{"compound": "the reaction SiCl4* → SiCl3* + Cl* on Si-terminated TaSi2(10-12) precovered with 3.9 N(CH3)2 per nm²", "system": "1.53 nm² cell", "method": "harmonic transition-state theory on RPBE//rev-vdW-DF2", "remark": "the barrier may be too low, as DFT didn't follow the whole path; may be too fast, as any rise to the separated fragments isn't counted; the reactant is unbound in this method, so this means little", "log10 of the rate constant of the forward reaction in s⁻¹ at 200 °C": -6.3, "log10 of the rate constant of the forward reaction in s⁻¹ at 300 °C": -2.9, "log10 of the rate constant of the forward reaction in s⁻¹ at 400 °C": -0.5}
{"compound": "CCCHC(O)CO(ads) → CCCHC(C)O(ads) + O(ads) on the Rh(100) surface", "method": "harmonic transition-state theory on optB88-vdW//rev-vdW-DF2", "remark": "the same calculation in rev-vdW-DF2 missed its lab check on barriers", "log10 of the rate constant of the forward reaction in s⁻¹ at 200 °C": 1.4, "log10 of the rate constant of the forward reaction in s⁻¹ at 300 °C": 3.4, "log10 of the rate constant of the forward reaction in s⁻¹ at 400 °C": 4.8, "log10 of the reverse reaction rate per site in s⁻¹ at unit coverages and 300 °C": 4.1}
{"compound": "the reaction Cu(P(CH3)3)(acac)* → Cu(P(CH3)3)* + acac* on Al-terminated θ-CuAl2(001) precovered with 2.7 CH3CH(CH2)CH3 per nm²", "system": "1.83 nm² cell, acac: acetylacetonate", "method": "harmonic transition-state theory on r²SCAN+rVV10//rev-vdW-DF2", "remark": "the same calculation in rev-vdW-DF2 missed its lab check on clean surfaces' barriers; the surface itself rearranges; a bond is so stretched that an adsorbate may be little more than its pieces; the layer rearranges into a higher form than its reference, and a lower one may exist; an adsorbed state may be short-lived; it may split as it lands; the search may have missed a lower arrangement of the layer; no saddle, as the path falls straight to the products; may be too fast, as any rise to the separated fragments isn't counted", "log10 of the rate constant of the forward reaction in s⁻¹ at 200 °C": 10.6, "log10 of the rate constant of the forward reaction in s⁻¹ at 300 °C": 10.9, "log10 of the rate constant of the forward reaction in s⁻¹ at 400 °C": 11.1}
{"compound": "reaction Ni(iPr-amd)2* → Ni(CH3CH(CH3)NC(CH2)NCH(CH3)CH3)(iPr-amd)* + H* on Ni/Si-terminated NiSi(111) precovered with 3.9 Cl per nm²", "system": "1.54 nm² cell, iPr-amd: N,N'-diisopropylacetamidinate", "method": "harmonic transition-state theory on RPBE//rev-vdW-DF2", "remark": "the surface itself rearranges; the layer rearranges into a higher form than its reference, and a lower one may exist; an adsorbed state may be short-lived; the saddle has no imaginary mode on a rigid slab; the search may have missed a lower arrangement of the layer; may be too fast, as any rise to the separated fragments isn't counted; the reactant is unbound in this method, so this means little", "log10 of the rate constant of the forward reaction in s⁻¹ at 200 °C": -4.5, "log10 of the rate constant of the forward reaction in s⁻¹ at 300 °C": -1.6, "log10 of the rate constant of the forward reaction in s⁻¹ at 400 °C": 0.5}
{"compound": "the reaction RuCl2(CO)3* → RuCl(CO)3* + Cl* on Ru/Si-terminated CsCl-type RuSi(110) precovered with 5.1 Cl per nm²", "system": "0.97 nm² cell", "method": "harmonic transition-state theory on optB88-vdW//rev-vdW-DF2", "remark": "the same calculation in rev-vdW-DF2 missed its lab check on clean surfaces' barriers; the surface itself rearranges; an adsorbed state may be short-lived; the layer rearranges into a higher form than its reference, and a lower one may exist; may be too fast, as any rise to the separated fragments isn't counted", "log10 of the rate constant of the forward reaction in s⁻¹ at 200 °C": 10.0, "log10 of the rate constant of the forward reaction in s⁻¹ at 300 °C": 10.6, "log10 of the rate constant of the forward reaction in s⁻¹ at 400 °C": 11.0}
{"compound": "reaction Mo(Cp)* → Mo(cyclo[CCHCHCHCH])* + H* on Mo/Si-terminated tetragonal MoSi2(110)", "method": "harmonic transition-state theory on optB88-vdW//rev-vdW-DF2", "remark": "the same calculation in rev-vdW-DF2 missed its lab check on barriers", "log10 of the rate constant of the forward reaction in s⁻¹ at 200 °C": 3.8, "log10 of the rate constant of the forward reaction in s⁻¹ at 300 °C": 5.2, "log10 of the rate constant of the forward reaction in s⁻¹ at 400 °C": 6.2, "log10 of the reverse reaction rate per site in s⁻¹ at unit coverages and 300 °C": 8.0}
{"compound": "reaction Ni(CH2CHCH2)2* → Ni(CH2CHCH2)(CH2CHCH)* + H* on Ni-terminated δ-Ni2Si(100) (axes b < a < c) precovered with 13.4 Si per nm²", "system": "1.05 nm² cell", "method": "harmonic transition-state theory on rev-vdW-DF2", "remark": "this method missed its lab check on clean surfaces' barriers; the surface itself rearranges; may be too fast, as any rise to the separated fragments isn't counted", "log10 of the rate constant of the forward reaction in s⁻¹ at 200 °C": 1.2, "log10 of the rate constant of the forward reaction in s⁻¹ at 300 °C": 3.3, "log10 of the rate constant of the forward reaction in s⁻¹ at 400 °C": 4.8, "log10 of the fraction of gas-phase collisions with the surface that lead to reaction at 300 °C": 0.0}
{"compound": "reaction MoO2(acac)2* + O* → MoO2(CH3C(O)CC(CH3)O)(acac)* + OH* on Mo(110) precovered with 9.1 O per nm²", "system": "1.75 nm² cell, acac: acetylacetonate", "method": "harmonic transition-state theory on rev-vdW-DF2", "remark": "this method missed its lab check on clean surfaces' barriers; may be too fast, as any rise to the separated fragments isn't counted", "lg(kf/s⁻¹) at 200 °C, site-normalised, unit coverages": -2.4, "lg(kf/s⁻¹) at 300 °C, site-normalised, unit coverages": 0.3, "lg(kf/s⁻¹) at 400 °C, site-normalised, unit coverages": 2.2}
{"compound": "reaction cyclo[CCCHCHCH]* → CHCHCHCC* on Al/Cu-terminated η2-CuAl(001) (axes b < c < a)", "method": "harmonic transition-state theory on optB88-vdW//rev-vdW-DF2", "remark": "the same calculation in rev-vdW-DF2 missed its lab check on barriers", "log10 of the rate constant of the forward reaction in s⁻¹ at 200 °C": -5.0, "log10 of the rate constant of the forward reaction in s⁻¹ at 300 °C": -1.8, "log10 of the rate constant of the forward reaction in s⁻¹ at 400 °C": 0.5}
{"compound": "the reaction Ir(cod)* + O* → Ir(cyclo[CCH2CH2CHCHCH2CH2CH])* + OH* on Ir(100)", "system": "cod: 1,5-cyclooctadiene", "method": "harmonic transition-state theory on rev-vdW-DF2", "remark": "this method missed its lab check on barriers", "lg(kf/s⁻¹) at 200 °C, site-normalised, unit coverages": 6.0, "lg(kf/s⁻¹) at 300 °C, site-normalised, unit coverages": 7.1, "lg(kf/s⁻¹) at 400 °C, site-normalised, unit coverages": 7.9, "log10 of the reverse reaction rate per site in s⁻¹ at unit coverages and 300 °C": 5.1}
{"compound": "Br loss from SiBr2Cl2* to give SiBrCl2* and Br* on the Si-terminated (210) facet of HfSi (axis convention b < c < a)", "method": "harmonic transition-state theory on RPBE//rev-vdW-DF2", "remark": "the reactant is unbound in this method, so this means little", "log10 of the rate constant of the forward reaction in s⁻¹ at 200 °C": 9.6, "log10 of the rate constant of the forward reaction in s⁻¹ at 300 °C": 10.2, "log10 of the rate constant of the forward reaction in s⁻¹ at 400 °C": 10.6}
{"compound": "the reaction CCHCHC* → CHCHC* + C* on Pt(111)", "method": "harmonic transition-state theory on rev-vdW-DF2", "remark": "this method missed its lab check on barriers", "log10 of the rate constant of the forward reaction in s⁻¹ at 200 °C": -5.7, "log10 of the rate constant of the forward reaction in s⁻¹ at 300 °C": -2.4, "log10 of the rate constant of the forward reaction in s⁻¹ at 400 °C": 0.0, "log10 of the reverse reaction rate per site in s⁻¹ at unit coverages and 300 °C": 1.4}